Within RPBE//r²SCAN+rVV10, the reaction Ru(chd)(CO)3 → C9H7O3Ru* + H* (by C-H scission; Ru(chd)(CO)3 = tricarbonyl(1,3-cyclohexadiene)ruthenium) on bare C54-phase TiSi2(001) (1.57 nm² cell) (remark: not checked against measurements; the product is barely a minimum; the slab has a lower form) is found to have a reaction energy (from the separated reactants to the adsorbed products) of 0.19 eV.

the dissociation of CF2ClBr⁻ into CF2Br⁻ and Cl in the gas phase was studied in ωB97M-V//ωB97X-D3(BJ) (remark: not checked against measurements), where its dissociation energy at 0 K equals 2.18 eV.

(cyclopentadienyl)tris(dimethylamido)hafnium adsorbed on a full inhibitor layer of butylphosphonic acid (bound by BuPO3H2 → PC4H10O3* + ½ H2; 5.7 per nm²) on clean (0001) surface of ruthenium (1.57 nm² cell) was studied in r²SCAN+rVV10 (remark: not checked against measurements; the reference layer relaxed to a lower form), where its molecular adsorption energy (negative if bound) equals -0.64 eV.

interstitial O in amorphous In-Zn oxide (In:Zn = 1:2) (charge 0, as a peroxide ion, with O bonded to In at 2.18 Å, In at 2.23 Å, In at 2.32 Å, and O bonded to Zn at 2.02 Å, Zn at 2.05 Å, Zn at 2.27 Å) was studied in r2SCAN (remark: a learned potential made the glass), where its O-O bond length equals 1.477 Å, its highest harmonic wavenumber of the defect's atoms, with the host held equals 866 cm-1 and its mean Bader charge of that O equals -0.71 e.

Within r²SCAN + dilute-defect thermodynamics, an Al-site vacancy in Al2Au (Fm-3m) (remark: this method missed its lab check on diffusion in compounds) is found to have an effective (Arrhenius) formation energy at 300 °C (stoichiometric crystal) of 1.56 eV, an effective (Arrhenius) formation energy at 300 °C (0.2 at.% excess Al) of 2.03 eV and an effective (Arrhenius) formation energy at 300 °C (0.2 at.% excess Au) of 1.09 eV.

Within PBEsol on HSE06 geometries, a Ti substitutional on Si in beta-Si3N4 (P6_3/m) (charge -1, spin 1/2, about Cs symmetry) is found to have a net spin on all the N atoms of 0.14 electrons, a net spin on all the Si atoms of 0.12 electrons and a net spin on all the Ti atoms of 0.74 electrons.

The reaction O-H* + RuO4 → O-RuO3(OH)* at a full inhibitor layer of 1,2,4-triazole (bound by triazole + OH* → C2H2N3* + H2O; 3.4 per nm²) on amorphous SiO2 with 4.1 OH per nm² (1.45 nm² cell) was studied in optB88-vdW//r²SCAN+rVV10 (remark: not checked against measurements; one patch of a glass that a learned potential made; the slab has a lower form), where its reaction energy (from the separated reactants to the adsorbed products) equals 1.20 eV.

A surface O atom (bonded to 2 La, and to Hf of the adsorbate; 0.9 Å above the adsorbate-free surface's top heavy atom) beside the adsorbed product of the step HfCl4 → HfCl3* + Cl* on bare hexagonal La2O3(0001) (coverage 0.83 per nm²) was studied in r²SCAN ΔSCF on r²SCAN+rVV10 geometries (remark: its lab check passed, but had no case like this; the product may have lower forms; a little less sure, as it converged slowly), where its core-level O 1s binding energy (from the vacuum level of the adsorbate-free surface, calibrated to one measured line) equals 534.37 eV.

A Ga atom (neighbours O at 1.83, 1.84 and 1.86 Å; H at 1.65 Å; nearest metal In at 3.06 Å; 1.65 Å from the defect) at an O vacancy holding two H (charge +1; as two H on metals; the missing O was bonded to 2 In, 1 Ga and 1 Zn; nearest metals Ga at 1.7 Å, Zn at 2.0 Å, In at 2.6 Å, In at 2.9 Å and Ga at 3.1 Å) in low-density amorphous InGaZnO4 (5.53 g/cm³) was studied in LAK on r²SCAN geometries (remark: a learned potential made the glass; the structure isn't a minimum in HSE06; the isotropic part lacks core polarization; this form is never the stable one in HSE06), where its isotropic ⁶⁹Ga hyperfine coupling equals 45.4 MHz, its principal ⁶⁹Ga hyperfine value (smallest in size) equals 42.0 MHz, its principal ⁶⁹Ga hyperfine value (middle in size) equals 42.9 MHz and its principal ⁶⁹Ga hyperfine value (largest in size) equals 51.3 MHz.

A C atom (bonded to 3 F and C) of intact adsorbed CF3COOH on clean Si-Co-Si trilayer-terminated CoSi2(111) (coverage 0.91 per nm²) was studied in PBEsol ΔSCF on r²SCAN+rVV10 geometries (remark: not checked against measurements; at best metastable, as a reacted form is lower), where its core-level C 1s binding-energy shift (relative to C bonded to 3 F and C in gaseous CF3COOH, after adding the adsorbate-free surface's work function) equals -1.99 eV.

the gas-phase dissociative electron attachment e⁻ + AlH(iBu) → AlH + iBu⁻ was studied in r²SCAN-D4//ωB97X-D3(BJ) (remark: not checked against measurements), where its thermochemical threshold energy at 0 K equals 2.01 eV.

Within RPBE//rev-vdW-DF2, decomposition of adsorbed CCCHO to adsorbed HCO and adsorbed C2 on the Mo(110) surface (remark: not checked against measurements) is found to have a reaction energy (each species adsorbed separately) of -0.44 eV.